DFT results

## surface reaction [Mo(CH3C(O)CHC(CH2)O)(acac)]_ad → [Mo(acac)]_ad + [CH3C(O)CHC(CH2)O]_ad on the (321) facet of Mo, acac: acetylacetonate
rev-vdW-DF2 results
remark: this method missed its lab check; the barrier may be too low, as DFT didn't follow the whole path
activation energy from the adsorbed reactant: 1.71 eV

## the reaction Rh(C2H4)(Cp)* → Rh(Cp)* + C2H4* on Si-terminated MnP-type RhSi(011) (axes b < a < c)
r²SCAN+rVV10//rev-vdW-DF2 results
remark: the same calculation in rev-vdW-DF2 missed its lab check
activation energy from the adsorbed reactant: 0.58 eV

## dissociation of adsorbed CH3CHC(O)CHC into adsorbed CH3CC(O)CHC and H on Ru(0001)
rev-vdW-DF2 results
remark: this method missed its lab check
activation energy from the adsorbed reactant: 0.75 eV

## the reaction C2H2* → 2 CH* on Ir(111) precovered with 16.5 Si per nm², 1.03 nm² cell
optB88-vdW//rev-vdW-DF2 results
remark: the same calculation in rev-vdW-DF2 missed its lab check on clean surfaces' barriers; the surface itself rearranges; the layer has a lower arrangement that the search missed; the layer is metastable
activation energy from the adsorbed reactant: 1.88 eV

## reaction Hhfac* → hfac* + H* on Al-terminated θ-CuAl2(001), Hhfac: hexafluoroacetylacetone (enol), hfac: hexafluoroacetylacetonate
rev-vdW-DF2 results
remark: this method missed its lab check
activation energy from the adsorbed reactant: 0.75 eV
transition-state energy relative to the gas-phase reactant: -2.25 eV

## reaction CoO(tmeda)* → Co(tmeda)* + O* on Co(0001), tmeda: tetramethylethylenediamine
RPBE//rev-vdW-DF2 results
activation energy from the adsorbed reactant: 0.12 eV

## the reaction Al(N(CH3)2)(CH3)* → Al(N(CH3)2)* + CH3* on Al-terminated γ-TiAl(110)
rev-vdW-DF2 results
remark: this method missed its lab check; only an estimate, as no saddle converged
activation energy from the adsorbed reactant: 0.90 eV

## formation of CH2CH* and H* from C2H4* on the Al/Sc-terminated Al3Sc(111) slab with N preadsorbed at an areal density of 13.8 nm⁻², supercell area of 1.16 nm²
r²SCAN+rVV10//rev-vdW-DF2 results
remark: the same calculation in rev-vdW-DF2 missed its lab check on clean surfaces' barriers; the surface itself rearranges; the layer rearranges into a lower form than its reference; the layer has a lower arrangement that the search missed; the barrier may be too high, as the path starts above the reactants' lowest state; counts from the reactant's rearranged layer; the top may be too high, as its layer is in a higher form than the reactant's; the layer is metastable
activation energy from the adsorbed reactant: 2.05 eV

## Br loss from SiBr3* to give SiBr2* and Br* on the Si-terminated (210) facet of TiSi (axis convention b < c < a)
optB88-vdW//rev-vdW-DF2 results
remark: the same calculation in rev-vdW-DF2 missed its lab check
activation energy from the adsorbed reactant: 0.06 eV

## HCl* dissociation to Cl* and H* on the Si-terminated (112) surface of tetragonal WSi2
optB88-vdW//rev-vdW-DF2 results
remark: the same calculation in rev-vdW-DF2 missed its lab check
activation energy from the adsorbed reactant: 0.25 eV
transition-state energy relative to the gas-phase reactant: -0.05 eV

## MoO2Br2* → MoOBr2* + O* on the Mo/N-terminated β-Mo2N(001) surface
r²SCAN+rVV10//rev-vdW-DF2 results
remark: the same calculation in rev-vdW-DF2 missed its lab check; it probably has a faster way to split; further bonds break past the saddle
activation energy from the adsorbed reactant: 1.64 eV
transition-state energy relative to the gas-phase reactant: -4.49 eV

## reaction Al(CH3)(Cp)* → Al(Cp)* + CH3* on Al/Rh-terminated RhAl(110)
r²SCAN+rVV10//rev-vdW-DF2 results
remark: the same calculation in rev-vdW-DF2 missed its lab check
activation energy from the adsorbed reactant: 1.34 eV